indium zinc oxide (amorphous, 1 In per 3 Zn), In atom (with a share of the trapped electrons; neighbours O at 2.20, 2.28, 2.29, 2.30 and 2.47 Å; nearest metal Zn at 2.68 Å; 2.16 Å from the defect) at an O vacancy holding one H (charge -1; as H on metal; the missing O was bonded to 1 In and 3 Zn; nearest metals Zn at 1.9 Å, Zn at 2.0 Å, Zn at 2.1 Å, In at 2.2 Å and Zn at 3.1 Å)
functional: HSE06 ΔSCF on r2SCAN geometries
remark: not checked against measurements; a learned potential made the glass; it may ionize in a larger cell; metals trap two of the electrons, and in HSE06 such forms are almost never as stable as charge +1; without the cell's charged background, about 0.2 eV higher per unit of positive charge
In 3d core-level shift (CLS) from the mean In binding energy in the pristine film: -0.74 eV

a-InGaZnO4 model prepared by cooling at 3 K/ps, In atom (with a share of the trapped electrons; neighbours O at 2.14, 2.22 and 2.29 Å; nearest metal In at 2.98 Å; 1.41 Å from the defect) at an O vacancy (charge 0; the missing O was bonded to 2 In and 1 Ga; nearest metals In at 1.4 Å, In at 2.3 Å, Ga at 2.4 Å, In at 3.1 Å and Zn at 3.2 Å)
functional: HSE06 ΔSCF on r2SCAN geometries
remark: not checked against measurements; a learned potential made the glass
In 3d core-level shift (CLS) from the mean In binding energy in the pristine film: -0.33 eV

amorphous 1:4:1 indium-gallium-zinc oxide, In atom (with a share of the trapped electrons; neighbours O at 2.21, 2.22, 2.24 and 2.29 Å; nearest metal Ga at 2.71 Å; 1.19 Å from the defect) at an O vacancy (charge 0; the missing O was bonded to 1 In and 2 Ga; nearest metals In at 1.2 Å, Ga at 1.6 Å, Ga at 3.2 Å, Ga at 3.3 Å and Ga at 3.4 Å)
functional: r2SCAN ΔSCF
remark: not checked against measurements; a learned potential made the glass; includes a lasting rearrangement of the glass
In 3d core-level shift (CLS) from the mean In binding energy in the pristine film: -0.36 eV

amorphous 3:2:1 indium-gallium-zinc oxide, In atom (with a share of the trapped electrons; neighbours O at 2.13, 2.20, 2.23, 2.23 and 2.42 Å; nearest metal Ga at 3.07 Å; 1.98 Å from the defect) at an O vacancy (charge 0; the missing O was bonded to 3 In and 1 Ga; nearest metals Ga at 1.6 Å, In at 2.0 Å, In at 2.6 Å, In at 2.6 Å and In at 3.6 Å)
functional: HSE06 ΔSCF on r2SCAN geometries
remark: not checked against measurements; a learned potential made the glass
In 3d core-level shift (CLS) from the mean In binding energy in the pristine film: -0.24 eV

indium gallium oxide (amorphous, 3 In per 1 Ga), In atom (neighbours O at 2.04, 2.07, 2.09, 2.26 and 2.29 Å; nearest metal Ga at 3.09 Å; 2.31 Å from the defect) at an O vacancy (charge +2; the missing O was bonded to 2 In and 2 Ga; nearest metals Ga at 2.3 Å, In at 2.3 Å, Ga at 2.4 Å, In at 2.6 Å and Ga at 3.4 Å)
functional: r2SCAN ΔSCF
remark: not checked against measurements; a learned potential made the glass; includes a lasting rearrangement of the glass; without the cell's charged background, about 0.2 eV higher per unit of positive charge
In 3d core-level shift (CLS) from the mean In binding energy in the pristine film: 0.38 eV

amorphous 2:3:1 indium-gallium-zinc oxide, In atom (neighbours O at 2.01, 2.07, 2.07, 2.24 and 2.44 Å; nearest metal Ga at 3.05 Å; 2.74 Å from the defect) at interstitial H (charge +1; as a hydroxyl; nearest metals Zn at 2.5 Å, Ga at 2.6 Å, In at 2.6 Å, In at 2.7 Å and In at 2.7 Å)
functional: LAK ΔSCF on r2SCAN geometries
remark: not checked against measurements; a learned potential made the glass; without the cell's charged background, about 0.2 eV higher per unit of positive charge
In 3d core-level shift (CLS) from the mean In binding energy in the pristine film: 0.16 eV

amorphous 3:1:1 indium-gallium-zinc oxide, In atom (neighbours O at 2.11, 2.15, 2.29, 2.34 and 2.60 Å; H at 1.94 Å; nearest metal Ga at 3.38 Å; 1.94 Å from the defect) at an O vacancy holding two H (charge 0; as two H on metals; the missing O was bonded to 4 In; nearest metals In at 2.1 Å, In at 2.2 Å, In at 2.4 Å, In at 2.6 Å and In at 3.8 Å)
functional: HSE06 ΔSCF on r2SCAN geometries
remark: not checked against measurements; a learned potential made the glass; the structure isn't a minimum in HSE06
In 3d core-level shift (CLS) from the mean In binding energy in the pristine film: 0.51 eV

amorphous 2:1:3 indium-gallium-zinc oxide, In atom (with a share of the trapped electrons; neighbours O at 2.09, 2.13, 2.30 and 2.39 Å; nearest metal Zn at 2.49 Å; 4.04 Å from the defect) at interstitial H (charge -1; as a hydroxyl; nearest metals In at 2.3 Å, In at 2.5 Å, Zn at 2.5 Å, Zn at 2.6 Å and Zn at 2.7 Å)
functional: r2SCAN ΔSCF
remark: not checked against measurements; a learned potential made the glass; metals trap two of the electrons, and in HSE06 such forms are almost never as stable as charge +1; without the cell's charged background, about 0.2 eV higher per unit of positive charge
In 3d core-level shift (CLS) from the mean In binding energy in the pristine film: -0.62 eV